[HISS] In2MgGeO6 [R3], N_O defect (site 2 of 2), 1 out of 24: calculated widest DOS gap near the Fermi level E_F = 3.613 eV, calculated electronic gap between occupied and empty levels = 3.613 eV, total magnetic moment per cell = 1 Bohr magnetons, maximum local spin moment = 0.704 Bohr magnetons
[DFT (PBEsol)] Ag3Au2La3 [P-62m], (10-10)-oriented surface, film 6.4 angstroms in thickness (remark: doubtful): mean density of states in a window of roughly ±0.2 eV centred on E_F = 0.726 states/eV per atom
[HSE06 hybrid DFT] Cd2SnGeAs4 [I-4], (100) surface, 15.1 Å film: ionization energy = 4.96 eV
[HSE06 hybrid DFT] SnNiPd [P2_1/m], (010)-oriented surface, film 9.4 angstroms in thickness (remark: doubtful: it includes the strain energy of another functional's geometry): surface formation energy = 1.46 J/m²
[DFT (PBEsol)] GaZnScCa, (110)-oriented film, thickness ≈ 7 Å, Mg substituted for the outermost Ca: vacuum work function = 4.05 eV
[HISS] RaAs2O6 [P-31m], (10-11)-oriented surface, film 3.5 angstroms in thickness: electron affinity = 2.19 eV
[r2SCAN meta-GGA] Al4NiPt3Sr2 [P-4m2], V_Al[0] defect (site 2 of 3), simulation box of 30 atoms: average outward displacement of the defect's nearest neighbors = 0.084 Å, maximum host-atom displacement = 0.098 Å
[rMS-RPBEl] Bi2Nb9S16 [Cm], near configuration: mean density of states in a window of roughly ±0.4 eV centred on E_F = 0.465 states/eV per atom
[HSE06 hybrid DFT] ZrGeO4 [P21/c], (010) surface, 7.0 Å film: electron affinity = 4.05 eV
[r2SCAN meta-GGA] Al8Cu3Ag2 [Cmmm], Zn_Ag defect, 1 out of 4: substitution energy = 0.21 eV
[PBEsol+DMFT] CoPt2Ni [R-3m], (11-20) surface, 5.3 Å film: calculated electronic band gap = 0.00 eV
[PET-OMAD-S (machine-learned potential)] Cu2CdGeSSe3 [P1], Na substituting for Cd, 1 in 5: substitution energy = -0.60 eV
[r2SCAN meta-GGA] ZnCo8Zr3 [Cm], V_Zr[0] defect (next to 12 Co and 4 Zr), 36-atom host supercell, chemical potentials taken from the elemental phases: formation energy = 2.05 eV
[r2SCAN meta-GGA] MgScAg2F7 [Imm2], Br substituting for F (site 1 of 6), 1 in 28: substitution energy = 2.59 eV
[r2SCAN+SOC] Cs2Tl3Cl5 [C2/m], (100) surface, 6.7 Å film (remark: doubtful: it includes the strain energy of another functional's geometry): surface formation energy = 0.19 J/m²
[optB88-vdW] Nb2Fe3Al [P63/mmc]: magnetic moment per atom = 0.75 μ_B/atom
[GAM] Bi2ErO4I [P4/mmm], I_Bi[0] defect, simulation box of 32 atoms: total magnetic moment per cell = 12 Bohr magnetons, maximum local spin moment = 2.616 Bohr magnetons
[rSCAN] Ag2HgGeTe4 [I-4] (remark: doubtful: it includes the strain energy of another functional's geometry): E_f = -0.14 eV atom⁻¹
[HSEsol+SOC] Zn4Ir4YLa3Ca4 [C2]: mean density of states in a window of roughly ±0.4 eV centred on E_F = 0.529 states/eV per atom
[PBEsol+D3] Ga8Se3S5 [P1], V_S[0] defect (site 2 of 5), simulation box of 32 atoms: calculated widest DOS gap near the Fermi level E_F = 0.433 eV, calculated electronic gap between occupied and empty levels = 0.433 eV
[DFT (PBEsol)] ZrSi2 [P2_1/m]: bulk modulus B_0 = 135 GPa
[vdW-DF-C09] Ga6P4AsSb [Pm], neutral Sb-on-Ga antisite (site 1 of 6), 24-atom cell: calculated electronic gap between occupied and empty levels = 0.000 eV
[r2SCAN+rVV10] Al6GaPAs6 [R3m], P_i[0] defect, 42-atom host supercell, chemical potentials taken from the elemental phases (remark: doubtful: it includes the strain energy of another functional's geometry): formation energy = 2.83 eV
[PET-OMat-S (machine-learned potential)] Rh2YCeP2 [Pc]: bulk modulus B_0 = 131 GPa